Computed values

Calculations on HfTi₂C₃(110) surface (I4/mmm) (13.3 Å thick film) with DFT (r2SCAN) yield a surface energy of 1.7 J m-2.
Calculations on the (010) surface of Y7Pd2S2 (Imm2) (22.3 Å film) with HISS (remark: doubtful: it includes the strain energy of another functional's geometry) yield a surface energy of 1.4 J m-2.